MnPd₅S in P4/mmm
functional: r2SCAN+rVV10
magnetic moment per atom: 0.00 μB/atom

Ag₂HgSnSe₃S in Cm
functional: HSE06+D3
magnetic moment per atom: 0.00 μB/atom

Cu₉SbAs₂S₁₂ in I-42m
functional: DFT (r2SCAN)
magnetic moment per atom: 0.00 μB/atom

TiPo in P6₃/mmc
functional: DFT (r2SCAN)
magnetic moment per atom: 0.00 μB/atom

Th₂NiP₂ in P6₃/mmc
functional: DFT (r2SCAN)
magnetic moment per atom: 0.00 μB/atom

CePd₂Al₂ in P4/nmm
functional: DFT (r2SCAN)
remark: the magnetic order is undecided
magnetic moment per atom: 0.25 μB/atom

LaYSc2Te6 in P21/c
functional: r2SCAN+rVV10
magnetic moment per atom: 0.00 μB/atom

ordered Ba₀.₇₅Sr₀.₂₅Ag in Pm
functional: DFT (r2SCAN)
magnetic moment per atom: 0.00 μB/atom

AgHg₂InSe₄ in Cm
functional: DFT (r2SCAN)
magnetic moment per atom: 0.00 μB/atom

NbWB in Cmcm
functional: DFT (r2SCAN)
magnetic moment per atom: 0.00 μB/atom

ScIrO₄ in P2/c
functional: DFT (r2SCAN)
magnetic moment per atom: 0.00 μB/atom

Co₃InN in Pm-3m
functional: DFT (r2SCAN)
magnetic moment per atom: 0.66 μB/atom